Relaxed structures from a DFT study of the bcc W(110) / one sheet of h-BN / bcc W(110) junction

They can include metastable forms and reference structures, such as a clean host or a free molecule. Learned potentials proposed many of the starting structures, and made any amorphous part.

One of the parted halves (W35), relaxed in r2SCAN+rVV10 with the first 14 atoms held:
35
Lattice="4.4009 0 0 -2.2005 11.1585 0 0 0 37" pbc="T T F"
W 2.2 0 6.5
W 0 1.594 6.5
W 2.2 3.188 6.5
W 0 4.782 6.5
W 2.2 6.376 6.5
W 0 7.97 6.5
W 2.2 9.564 6.5
W 0 0 8.743
W 2.2 1.594 8.743
W 0 3.188 8.743
W 2.2 4.782 8.743
W 0 6.376 8.743
W 2.2 7.97 8.743
W 0 9.564 8.743
W 2.2 0.001 10.989
W 0 1.595 10.989
W 2.2 3.189 10.989
W 0 4.783 10.989
W 2.2 6.377 10.989
W 0 7.971 10.989
W 2.2 9.565 10.989
W 0 0.001 13.237
W 2.2 1.595 13.237
W 0 3.189 13.237
W 2.2 4.783 13.237
W 0 6.377 13.237
W 2.2 7.971 13.237
W 0 9.565 13.237
W 2.2 0.002 15.409
W 0 1.595 15.408
W 2.2 3.189 15.409
W 0 4.783 15.409
W 2.2 6.378 15.409
W -0.001 7.973 15.408
W 2.2 9.567 15.409

One of the parted halves (B9N9W35), relaxed in r2SCAN+rVV10 with the first 14 atoms held:
53
Lattice="4.4009 0 0 -2.2005 11.1585 0 0 0 37" pbc="T T F"
W 2.197 0.002 27.527
W -0.003 1.596 27.527
W 2.197 3.19 27.527
W -0.003 4.784 27.527
W 2.197 6.378 27.527
W -0.003 7.972 27.527
W 2.197 9.566 27.527
W 4.398 0.002 29.77
W 2.197 1.596 29.77
W -0.003 3.19 29.77
W 2.197 4.784 29.77
W -0.003 6.378 29.77
W 2.197 7.972 29.77
W -0.003 9.566 29.77
N 2.197 9.565 17.564
B -0.75 9.564 17.667
N -0.005 8.328 17.805
N -0.004 10.8 17.81
B 1.449 8.361 17.885
B 1.449 10.767 17.888
B 1.462 0.784 18.348
B -0.739 7.186 18.342
N -0.011 0.763 18.393
N 2.19 7.207 18.389
N 2.184 2.037 18.612
N -0.017 5.934 18.611
N -0.012 3.332 18.689
N 2.189 4.639 18.689
B 3.664 2.02 18.776
B 1.464 5.951 18.774
B 1.464 3.333 18.861
B -0.737 4.638 18.861
W 0.027 0.062 20.76
W 2.222 1.644 20.83
W 0.022 6.33 20.829
W 2.224 7.913 20.76
W 0.019 9.567 20.831
W 0.02 3.211 20.89
W 2.22 4.762 20.889
W -0.001 1.57 23.045
W 2.2 6.403 23.045
W 0.002 7.995 23.003
W 2.203 9.566 23.006
W 0.003 11.137 23.003
W 2.199 3.178 23.088
W -0.001 4.796 23.087
W 2.197 1.587 25.285
W -0.004 3.185 25.295
W 2.196 4.79 25.295
W -0.004 6.388 25.285
W 2.197 7.981 25.27
W -0.003 9.566 25.271
W 2.198 11.152 25.27
